| Crystal | System | Method | Remark | Ionization potential (IP) [eV] |
|---|---|---|---|---|
| PbBi2Se4 | sheet, +3% uniaxial strain in its plane, at right angles to a shortest lattice vector, other dimensions held | HSE06@PBE | - | 6.3 |
| In₆TeS₂Se₃ | freestanding sheet, -1.2% biaxial strain in its plane | PBE | doubtful | 5.9 |
| InBiSe₃ | freestanding sheet, -1.6% biaxial strain in its plane | HSE06@PBE | doubtful | 6.5 |
| Mg₂PBr | freestanding sheet | PBEsol | doubtful | 4.4 |
| CaH4ZnO4 | sheet | PBE | - | 4.4 |
| Zr₂P₂ClBr | freestanding sheet, +2% biaxial strain in its plane | HSE06 | doubtful: the step to a band edge, which was taken from another method's bands, may not hold here | 4.6 |
| Bi₂OSe₂ | freestanding sheet | HSE06 | - | 5.8 |
| GeSb2Se4 | sheet | PW91 | doubtful | 5.0 |
| SnGeS₄ | freestanding sheet, +2% uniaxial strain in its plane, at right angles to a shortest lattice vector, other dimensions held | PBE | - | 6.6 |
| MgHgBr4 | sheet | r2SCAN | - | 7.3 |
| WSSe | freestanding sheet, +1.5% biaxial strain in its plane | SCAN | doubtful | 6.0 |
| TiS2 | sheet | r2SCAN | - | 6.1 |
| MoSTe | sheet, -2% uniaxial strain along a shortest lattice vector | PBEsol | doubtful | 5.9 |
| BiSb₃Se₂Te₄ | freestanding sheet, -0.5% uniaxial strain along a shortest lattice vector | HSE06@PBE | - | 5.1 |
| Ge2SbScSe5 | sheet, -1% biaxial strain in its plane | PBEsol | doubtful | 4.7 |
| TiBr₂ | freestanding sheet, +2.4% uniaxial strain along a shortest lattice vector | HSE06 | - | 4.9 |